First-principles data

r2SCAN meta-GGA run on amorphous Ga-Zn oxide (Ga:Zn = 1:5), Zn atom (neighbours O at 1.89, 2.00, 2.01 and 2.14 Å; nearest metal Ga at 2.97 Å; 2.6 Å from the defect) at interstitial H (charge +1; as a hydroxyl; nearest metals Zn at 2.6 Å, Zn at 2.6 Å, Zn at 2.7 Å, Zn at 3.1 Å and Ga at 3.4 Å) (remark: such values missed their lab check; a learned potential made the glass; includes a lasting rearrangement of the glass; the sign means little, as η is near 1) finished: quadrupole coupling C_Q of ⁶⁷Zn = 22.1 MHz, field-gradient asymmetry η = 0.92
r2SCAN meta-GGA run on amorphous 2:1:3 indium-gallium-zinc oxide, Zn atom (bonded to 4 O; 3.99 Å from the defect) at an O vacancy holding one H (charge -1; as H on metal; the missing O was bonded to 1 In and 2 Zn; nearest metals Zn at 1.2 Å, In at 1.8 Å, Zn at 2.0 Å, Zn at 3.2 Å and Zn at 3.3 Å) (remark: such values missed their lab check; a learned potential made the glass; it may ionize in a larger cell; metals trap two of the electrons, and in HSE06 such forms are almost never as stable as charge +1) finished: quadrupole coupling C_Q of ⁶⁷Zn = 30.9 MHz, field-gradient asymmetry η = 0.30
r2SCAN meta-GGA run on amorphous indium zinc oxide with an atomic In:Zn ratio of 1:2, Zn atom (bonded to 4 O; 3.12 Å from the defect) at interstitial H (charge -1; as H on metal; nearest metals Zn at 1.6 Å, In at 1.8 Å, Zn at 2.4 Å, Zn at 2.9 Å and Zn at 3.1 Å) (remark: such values missed their lab check; a learned potential made the glass; usually not the lowest form at this charge; the sign means little, as η is near 1) finished: quadrupole coupling C_Q of ⁶⁷Zn = 19.4 MHz, field-gradient asymmetry η = 0.90
r2SCAN meta-GGA run on amorphous In-Zn oxide (In:Zn = 1:3), Zn atom (with a share of the trapped electrons; neighbours O at 1.88, 1.97 and 2.13 Å; nearest metal In at 2.50 Å; 1.91 Å from the defect) at an O vacancy with one H 3.4 Å away (charge -1; as H on metal; the missing O was bonded to 4 Zn; the metals nearest to the vacant site are In at 1.8 Å, Zn at 1.9 Å, Zn at 1.9 Å, Zn at 2.7 Å and Zn at 3.1 Å) (remark: such values missed their lab check; a learned potential made the glass; it may ionize in a larger cell; metals trap two of the electrons, and in HSE06 such forms are almost never as stable as charge +1) finished: quadrupole coupling C_Q of ⁶⁷Zn = 25.6 MHz, field-gradient asymmetry η = 0.81
r2SCAN meta-GGA run on amorphous Ga-Zn oxide (Ga:Zn = 1:2), Zn atom (bonded to 4 O; 3.53 Å from the defect) at an O vacancy (charge +2; the missing O was bonded to 1 Ga and 2 Zn; nearest metals Zn at 1.7 Å, Ga at 2.6 Å, Zn at 3.1 Å, Zn at 3.2 Å and Ga at 3.3 Å) (remark: such values missed their lab check; a learned potential made the glass) finished: quadrupole coupling C_Q of ⁶⁷Zn = 26.8 MHz, field-gradient asymmetry η = 0.34
r2SCAN meta-GGA run on amorphous indium zinc oxide with an atomic In:Zn ratio of 1:5, Zn atom (bonded to 4 O; 2.90 Å from the defect) at interstitial H (charge +1; as a hydroxyl; nearest metals Zn at 2.4 Å, Zn at 2.6 Å, Zn at 2.6 Å, Zn at 2.8 Å and Zn at 2.9 Å) (remark: such values missed their lab check; a learned potential made the glass; includes a lasting rearrangement of the glass) finished: quadrupole coupling C_Q of ⁶⁷Zn = 34.9 MHz, field-gradient asymmetry η = 0.43
r2SCAN meta-GGA run on amorphous Ga-Zn oxide (Ga:Zn = 1:1), Zn atom (bonded to 4 O; 2.42 Å from the defect) at interstitial H (charge +1; as a hydroxyl; nearest metals Zn at 2.2 Å, Ga at 2.3 Å, Zn at 2.4 Å, Zn at 2.6 Å and Ga at 2.6 Å) (remark: such values missed their lab check; a learned potential made the glass) finished: quadrupole coupling C_Q of ⁶⁷Zn = 17.7 MHz, field-gradient asymmetry η = 0.10
HSE06 on r2SCAN geometries run on amorphous 1:3:6 indium-gallium-zinc oxide, Zn atom (bonded to 4 O; 2.99 Å from the defect) at an O vacancy with one H 2.9 Å away (charge -1; as H on metal; the missing O was bonded to 1 Ga and 3 Zn; the metals nearest to the vacant site are Zn at 1.7 Å, Ga at 1.7 Å, Zn at 1.7 Å, Zn at 2.6 Å and Zn at 2.9 Å) (remark: such values missed their lab check; a learned potential made the glass; metals trap two of the electrons, and in HSE06 such forms are almost never as stable as charge +1) finished: quadrupole coupling C_Q of ⁶⁷Zn = -19.9 MHz
r2SCAN meta-GGA run on amorphous 5:1:6 indium-gallium-zinc oxide, Zn atom (bonded to 4 O; 3.30 Å from the defect) at interstitial H (charge -1; as H on metal; nearest metals Zn at 1.6 Å, In at 2.6 Å, Zn at 2.7 Å, Ga at 3.1 Å and Zn at 3.1 Å) (remark: such values missed their lab check; a learned potential made the glass; usually not the lowest form at this charge; includes a lasting rearrangement of the glass) finished: quadrupole coupling C_Q of ⁶⁷Zn = 20.5 MHz, field-gradient asymmetry η = 0.52